## a-InGaZnO$_4$ at a low density of 5.24 g/cm³, In atom (neighbours O at 2.08, 2.09, 2.13, 2.24, 2.38 and 2.64 Å; nearest metal Zn at 2.85 Å; 5.76 Å from the defect) at an O vacancy holding one H (charge 0; as H on metal; the missing O was bonded to 1 In, 1 Ga and 1 Zn; nearest metals Ga at 1.9 Å, Zn at 2.3 Å, In at 2.3 Å, Zn at 2.7 Å and In at 3.2 Å)
LAK on r2SCAN geometries results
remark: a learned potential made the glass; it may ionize in a larger cell; this form is never the stable one in HSE06
local s spin magnetization inside the PAW sphere: 0.002 electrons
on-site p spin magnetisation within the PAW radius: 0.000 electrons
d spin density integrated over the atom's PAW sphere: 0.000 electrons